formula; symmetry; theory; remark; energy of mixing from SnGe9 and SnSi9 in the Imm2 structure [meV/atom]
SnSi3Ge6; Cm; WC; doubtful: it includes the strain energy of another functional's geometry; 18.58
SnSi5Ge4; Imm2; SCAN; doubtful: it includes the strain energy of another functional's geometry; 37.94